Computed values

- low quartz (SiO2), point defect Y_{Si}, charge 0, spin 1/2, about C1 symmetry, nucleus: O with 2 Si at 1.60 to 1.61 Å, 2.6 Å from the atom with the most spin: r2SCAN on HSE06 geometries C_Q(¹⁷O) -4.89 MHz, net unpaired spin inside the atomic Voronoi polyhedron 0.058 electrons
- baddeleyite-type HfO2, point defect Ti_{i}, charge +1, spin 1/2, about Ci symmetry, nucleus: O with 4 Hf at 2.15 to 2.29 Å, 3.13 Å from the atom with the most spin, mean of 2 alike: r2SCAN on HSE06 geometries C_Q(¹⁷O) 0.59 MHz, net unpaired spin inside the atomic Voronoi polyhedron 0.030 electrons
- alpha-Al2O3, point defect Cu_{Al}, charge +1, spin 1/2, about C1 symmetry, nucleus: O with 3 Al at 1.88 to 1.98 Å and 1 Cu at 1.99 Å, 1.99 Å from the atom with the most spin: r2SCAN on HSE06 geometries C_Q(¹⁷O) -4.07 MHz, net unpaired spin inside the atomic Voronoi polyhedron 0.166 electrons